The (010) face of orthorhombic Na3Sr2CaSb2Bi (space group Amm2) (t_film = 20.9 Å) was studied in HISS, where its electron affinity (EA) equals 1.96 eV. Within WC, a (11-20)-cut slab of InCdPSe (~8 Å thick, indexed on the ordered crystal's axes, outermost P replaced by As) is found to have an electron affinity (EA) of 3.98 eV. Within HSE06+D3, an isolated sheet of monoclinic ordered Hf0.6Zr0.4S1.6Te0.4 (space group Cm) (layer number N = 1) is found to have an electron affinity (EA) of 4.88 eV. Within DFT-r2SCAN, a neutral Pt-on-Se antisite (next to 2 Pt and 1 Te) in a sheet of PtTeSe4 (36-atom cell) (remark: doubtful) is found to have an electron affinity (EA) of 4.66 eV. Within HISS, the (100) face of orthorhombic VAgRb2Se4 (space group Fddd) (t_film = 7.4 Å) (remark: doubtful) is found to have an electron affinity (EA) of 4.16 eV. The (010) surface of R-Nb2O5 (space group C2/m) (7.6 Å film) was studied in DFT-HSE06, where its electron affinity (EA) equals 3.46 eV. Experimentally, Nb2O5 (phase not stated) has an electron affinity of 4.25 eV (from conduction band minimum versus vacuum). Within DFT-r2SCAN, the (110) surface of SrAgBi (space group F-43m) (5.0 Å film) is found to have an electron affinity (EA) of 2.79 eV. Se substituting for S in a sheet of ZrS2 (2.08% Se) was studied in DFT-r2SCAN, where its electron affinity (EA) equals 5.24 eV.